DFT results

| compound | space group | case | functional | remark | result |
|---|---|---|---|---|---|
| Sn3PtS8 | P-3m1 | - | r²SCAN+D3(BJ)-ATM+SOC | - | hole effective mass (harmonic mean over directions) 0.673 m_0; mixing energy relative to SnS2 and PtS2 in the P-3m1 structure -14.54 meV/atom |
| CuS2C2O6F6 | P-1 | sheet, 2 layers | HISS | - | hole effective mass (harmonic mean over directions) 1.902 m_0; largest atomic spin magnetic moment 0.851 Bohr magnetons |
| MgBi2F12 | P-1 | - | r²SCAN+D3(BJ) | doubtful | hole effective mass (harmonic mean over directions) 4.467 m_0 |
| Ba4In3GaBi4 | P3m1 | - | r2SCAN | - | hole effective mass (harmonic mean over directions) 0.262 m_0; mixing energy relative to BaGaBi and BaInBi in the P3m1 structure 4.008 meV/atom |
| TlMnSbI6 | P312, no. 149 | - | r²SCAN+rVV10 | - | hole effective mass (harmonic mean over directions) 0.909 m_0; largest atomic spin magnetic moment 4.639 Bohr magnetons |
| PbGeTeO6 | P312, no. 149 | - | r2SCAN | - | hole effective mass (harmonic mean over directions) 0.654 m_0 |
| Cs2SnCl3Br | I4mm, no. 107 | - | PBEsol+D3 | - | hole effective mass (harmonic mean over directions) 0.225 m_0 |
| Zn3HgGe2Te8 | C2, no. 5 | - | BLYP+D3 | doubtful: the gap is so narrow that the bands may be inverted | hole effective mass (harmonic mean over directions) 0.120 m_0 |